## alpha′-Ag3In, (111) surface, 9.6 Å film
PBE results
remark: doubtful
near-Fermi-level density of states (DOS, window half-width ≈ 0.2 eV): 0.400 states/eV per atom

## monoclinic Hf2Ti2CN in Pm
PBE results
unit cell dimension a: 5.191 Å
b: 3.206 Å
c lattice constant: 5.192 Å
conventional unit cell angle β: 90.03 deg

## tetragonal LaGe2TaO8 in I-4m2
PBEsol results
remark: doubtful
hole conductivity effective mass (directional harmonic mean): 0.835 m₀

## trigonal MnFeCo in P3m1
MEAM (force field) results
incompressibility: 175 GPa

## hexagonal indium monosulfide in P63/mmc, 2D form, 3 layers
r²SCAN results
conduction band minimum below the vacuum level: 4.6 eV

## SrCaTi2O6 in I-42m
HSE06 results
calculated bandgap energy: 3.8 eV

## trigonal Ga6PAs5 in P3m1, neutral vacancy on the As sublattice (site 1 of 5), 36-atom cell, from the pure elements
SevenNet-l3i5 (machine-learned potential) results
energy of formation: 2.6 eV

## trigonal Hf3TiAl2C2 in P3m1, W-on-Ti substitution, 1 in 4
PBEsol results
near-Fermi-level density of states (DOS, window half-width ≈ 0.4 eV): 0.343 states/eV per atom

## monoclinic CsLiH4SO5 in Cm, neutral vacancy on the O sublattice (site 1 of 4), 24-atom cell, from the pure elements
SevenNet-l3i5 (machine-learned potential) results
energy of formation: 3.7 eV

## rhombohedral NaLiTaNbO6 in R3, Cd-on-Li substitution, 1 in 4
PBEsol results
unit cell dimension a: 5.303 Å
c lattice constant: 15.07 Å
average distance from the dopant site to its 6 nearest neighbors: 2.321 Å
volumetric strain based on volume per atom: 2.367 %

## theta-Al2Cu, neutral vacancy on the Al sublattice, 24-atom cell, Al-rich
PBEsol results
energy of formation: 1.5 eV

## trigonal ZrSeTe in P3m1, 2D form, 3 layers
PBE+D3(BJ) results
near-Fermi-level density of states (DOS, window half-width ≈ 0.2 eV): 0.254 states/eV per atom

## orthorhombic FeAlF5 in Immm, (100) surface, 9.0 Å film
PBEsol results
VBM depth below vacuum: 4.4 eV

## orthorhombic CdZnSnO4 in Pmc21, N-on-O substitution (site 1 of 4), 12.5% N
PBEsol results
remark: doubtful: the k-mesh, or the interpolation on it, may be too coarse
cell spin magnetic moment: 1.029 μB

## rock-salt BaO in Fm-3m, (001) surface, 11.0 Å film
LDA results
conduction band minimum below the vacuum level: 1.3 eV
measured: BaO (Fm-3m): electron affinity 1.3 eV

## Sn3Si3Ge10 in Imm2, As substituting for Sn (next to 2 Ge and 2 Si), 1 in 6
AM05+U results
calculated E_gap (HOMO-LUMO): 0.000 eV

## YScAl2O6 in Imm2
optB86b-vdW results
electron effective mass: 1.42 m₀

## CoAsP in P21
PBE results
hole conductivity effective mass (directional harmonic mean): 0.631 m₀

## hexagonal TaNbC2 in P-6m2, (11-20) surface, 7.5 Å film
LDA results
surface energy γ: 2.9 J/m^2

## monoclinic Cd2HgS2Se in Cm, neutral Li interstitial, 36-atom cell
rVV10 results
calculated largest gap near EF: 0.222 eV
calculated E_gap (HOMO-LUMO): 0.000 eV

## CdSiN2 in R3m, neutral N vacancy (4-fold site), 28-atom cell
PBE results
average outward breathing displacement of the defect's nearest neighbours: 0.015 Å
maximum host-atom displacement Δr_max: 0.273 Å

## rhombohedral aluminum chloride in R-3c, neutral Al-on-Cl antisite, 32-atom cell, Cl-rich
SevenNet-l3i5 (machine-learned potential) results
energy of formation: 8.9 eV

## MoW3S8 in R3m
SevenNet-0+D3(BJ) (machine-learned potential) results
volume per atom: 17 Å^3/atom

## chalcopyrite copper indium diselenide in I-42d, neutral Cu-on-In antisite, 32-atom cell
PBE+D3 results
remark: doubtful: the moment doesn't fit the electron count, so bands are partly filled on this k-mesh
cell spin magnetic moment: 0.579 μB
highest spin moment of any atom: 0.053 μB

## AgTcO4 in I41/a
WC results
remark: doubtful: it includes the strain energy of another functional's geometry
formation energy per atom: -1.1 eV per atom

## ferroelectric orthorhombic zirconia, (010) surface, 15.3 Å film
revPBE results
remark: doubtful: it includes the strain energy of another functional's geometry
surface energy γ: 1.4 J/m^2
measured: ZrO2 (monoclinic, P21/c): mean surface energy 2.9 J/m² (surface enthalpy, hydrated surface, averaged over facets, calorimetry on nanoparticles)

## orthorhombic PtSi in Pnma, (100) surface, 5.6 Å film
PBEsol results
surface energy γ: 1.7 J/m^2

## cubic NaCd2Ga in F-43m
PBE+D3+SOC results
volume per atom: 22 Å^3/atom

## trigonal WMoS3Te in P3m1, neutral vacancy on the Te sublattice, 24-atom cell, from the pure elements
r²SCAN results
remark: doubtful: it includes the strain energy of another functional's geometry
energy of formation: 1.3 eV

## monoclinic Bi3SbSeTe5 in Pm, 2D form, 1 layer
PBE+D3(BJ) results
average nearest-neighbor distance: 3.005 Å
thickness t measured between outermost atomic centres: 7.639 Å
unit cell dimension a: 4.277 Å
b: 7.425 Å

## CaAl2Si2-type BaCd2As2 in P-3m1, Al-on-Cd substitution, 16.7% Al
PBE results
unit cell dimension a: 4.617 Å
c lattice constant: 7.629 Å
average distance from the dopant site to its 4 nearest neighbors: 2.600 Å
volumetric strain based on volume per atom: -0.438 %

## monoclinic BiVP2Br2 in Pm
HSEsol results
highest spin moment of any atom: 1.220 μB